amorphous InGaZnO4, O atom (bonded to 1 Ga and 3 Zn; 3.20 Å from the defect) at an O vacancy holding one H (charge -1; as H on metal; the missing O was bonded to 3 In and 1 Zn; nearest metals Zn at 1.5 Å, Zn at 1.7 Å, Zn at 1.8 Å, Zn at 2.4 Å and Zn at 3.2 Å) by LAK on r2SCAN geometries (remark: such values missed their lab check; a learned potential made the glass; metals trap two of the electrons, and in HSE06 such forms are almost never as stable as charge +1; includes a lasting rearrangement of the glass) → quadrupole coupling C_Q of ¹⁷O 1.51 MHz